Computed values

* MgV2O6 (space group C2/m): r2SCAN mean long-wavelength refractive index 1.971
* Zn-La-Sn compound ZnLaSn (space group P4/nmm), constrained to the MgLaSn lattice: rSCAN mean density of states in a window of roughly ±0.2 eV centred on E$_F$ 0.741 states/eV per atom
* Sn2PtS3Se3 (space group Cm), at 3 GPa: HSE06 calculated band-gap energy 1.12 eV
* NbNi2Al (space group P63/mmc): OFR2 ΔE$_f$ -0.47 eV atom⁻¹
* LiCdIrH6 (space group F-43m): RPA@r2SCAN ΔE$_f$ -0.19 eV atom⁻¹
* Nb-Pd-Cu compound NbPd$_2$Cu (space group P4/mmm): HSE06 calculated band-gap energy 0.00 eV
* lanthanum platinum zinc silicide La$_2$PtZnSi$_2$ (space group P-6m2): PET-OMAD-S (machine-learned potential) VRH shear modulus G 40.63 GPa, polycrystalline Young's modulus (Hill) 104.8 GPa, elastic tensor component C$_{11}$ 159.2 GPa, elastic tensor component C$_{12}$ 48.34 GPa, elastic tensor component C$_{13}$ 63.29 GPa, elastic tensor component C$_{33}$ 94.33 GPa
* beryllium cadmium zinc sulfide BeCdZn$_2$S$_4$ (space group R3m): MACE-MPA-0 (machine-learned potential) volume per atom 20.1 Å3/atom
* Mg6CuGa2 (space group P-62m): MS-B86bl volume per atom 19.5 Å3/atom
* rubidium magnesium cadmium fluoride Rb$_2$MgCdF$_6$ (space group Fm-3m), +0.75% biaxial strain parallel to (001): HSE06 calculated min. direct gap 7.316 eV
* barium lead telluride BaPbTe$_2$ (space group R3m): PET-MAD-S 1.6 (machine-learned potential) elastic tensor component C$_{44}$ 24.08 GPa, Poisson's ratio (Hill) 0.273, polycrystalline longitudinal sound velocity 3.001 km s⁻¹, polycrystalline transverse sound velocity 1.677 km s⁻¹, Debye characteristic temperature from elastic data 163.8 K
* magnesium lutetium aluminum oxide MgLuAlO$_4$ (space group Imma), +1% strain applied along the [010] axis: HSE06 calculated band-gap energy 4.96 eV
* TaTiN2 (space group P31m): PBEsol elastic tensor component C$_{33}$ 607.1 GPa, elastic tensor component C$_{44}$ 138.9 GPa, Poisson's ratio (Hill) 0.276, polycrystalline longitudinal sound velocity 6.966 km s⁻¹, polycrystalline transverse sound velocity 3.878 km s⁻¹, Debye characteristic temperature from elastic data 582.4 K
* Ge$_2$O$_3$ (space group R-3): r2SCAN+rVV10 effective mass of electrons 1.12 m0
* Rb4SeS5 (space group Cm): r2SCAN volume per atom 31.0 Å3/atom
* TiSnS4 (space group P3m1), -1% biaxial strain in the (0001) plane: r2SCAN+D3(BJ) lowest optical-branch frequency at the BZ center (negative for an imaginary mode) 26.72 cm⁻¹
* Rb2CN2 (space group C2/m): PET-OMat-S (machine-learned potential) VRH shear modulus G 11.68 GPa, polycrystalline Young's modulus (Hill) 30.19 GPa, Poisson's ratio (Hill) 0.292, polycrystalline longitudinal sound velocity 3.499 km s⁻¹, polycrystalline transverse sound velocity 1.897 km s⁻¹, Debye characteristic temperature from elastic data 226.4 K
* Ni3Ge (space group P63/mmc), -1.2% uniaxial strain along [1-100]: PBEsol (remark: without LO-TO splitting) highest optical phonon frequency at Γ 305 cm⁻¹
* ScInS2 (space group R-3m): r2SCAN effective mass of electrons 0.87 m0
* molybdenum boride Mo$_3$B$_4$ (space group Immm): MVS mean density of states in a window of roughly ±0.2 eV centred on E$_F$ 0.433 states/eV per atom
* Ga$_4$AlP$_2$Sb$_3$ (space group Cm): PET-MAD-S 1.6 (machine-learned potential) VRH shear modulus G 36.80 GPa, polycrystalline Young's modulus (Hill) 91.53 GPa, Poisson's ratio (Hill) 0.243, empirical-model Hv 5.557 GPa, polycrystalline longitudinal sound velocity 4.737 km s⁻¹, polycrystalline transverse sound velocity 2.758 km s⁻¹
* calcium silver selenide CaAg$_2$Se$_2$ (space group P-3m1): HSE12s calculated band-gap energy 1.62 eV
* gallium aluminum nitride GaAlN$_2$ (space group P-4m2), at 7.5 gigapascals: r2SCAN volume per atom 10.5 Å3/atom
* cesium potassium gold antimonide Cs$_3$K$_2$AuSb$_2$ (space group R-3m), +2.4% biaxial strain parallel to (0001): PET-OMAD-S (machine-learned potential) volume per atom 41.1 Å3/atom